With r2SCAN+D4, we obtain for a (100)-oriented ZnS surface (space group Pnma) a surface energy γ of 0.31 J m⁻².
With r2SCAN+rVV10, we obtain for a (311)-oriented SF₄ surface (space group Fdd2) a surface energy γ of 0.10 J m⁻².
Calculations on the (321) surface of Mo3Ir (space group Pm-3n) with DFT-PBEsol yield a surface energy γ of 3.19 J m⁻².
With r2SCAN+rVV10, we obtain for the (201) surface of PbS2 (space group Pa-3) (remark: perhaps lowered by a distortion) a surface energy γ of 0.34 J m⁻².
Calculations on a (011̄8)-oriented ZnMoAs₂ surface (space group R3m) with DFT-r2SCAN (remark: perhaps lowered by a distortion) yield a surface energy γ of 0.93 J m⁻².
Calculations on the (11-20) surface of LuMgGaO4 (space group R3m) with DFT-r2SCAN yield a surface energy γ of 1.30 J m⁻².
With DFT-r2SCAN, we obtain for a (001)-oriented Zn₆Au₅Tb₃ surface (space group Immm) a surface energy γ of 1.26 J m⁻².
Calculations on the (121) surface of Ba2LaGaTe3Se2 (space group Ima2) with DFT-r2SCAN (remark: perhaps lowered by a distortion) yield a surface energy γ of 0.40 J m⁻².
Calculations on a (130)-oriented Ga₄ZnSb₄Te surface (space group P1) with r2SCAN+rVV10 yield a surface energy γ of 0.66 J m⁻².
Calculations on a (010)-oriented AgSi₂P₃ surface (space group Cmc2₁) with DFT-r2SCAN yield a surface energy γ of 0.67 J m⁻².
Calculations on the (0001) surface of Bi2PTeI (space group R3m) with r2SCAN+rVV10 yield a surface energy γ of 0.14 J m⁻².
Calculations on a (103)-oriented SnGa₂ZnP₄ surface (space group I4̄2m) with DFT-r2SCAN yield a surface energy γ of 0.92 J m⁻².
Calculations on a (001)-oriented Bi₂AlCs₃ surface (space group P2₁/c) with r2SCAN+rVV10 yield a surface energy γ of 0.26 J m⁻².
With DFT-r2SCAN, we obtain for a (303̄1)-oriented Ga₃ScS₆ surface (space group P3̄1c) a surface energy γ of 0.32 J m⁻².
With DFT-r2SCAN, we obtain for a (100)-oriented Ta₃TiBa₄O₁₂ surface (space group P4/mmm) a surface energy γ of 1.25 J m⁻².
Calculations on the (100) surface of Cs4MgBi2 (space group I4/mcm) with DFT-r2SCAN yield a surface energy γ of 0.11 J m⁻².